DFT results

HSE06 predicts that ZrTe₃Se (space group Ama2) has a computed band gap of 0.00 eV. EV93 gives In₂Sr₂O₂S₃ (space group C2/m) a CBM effective mass of 0.31 m_0.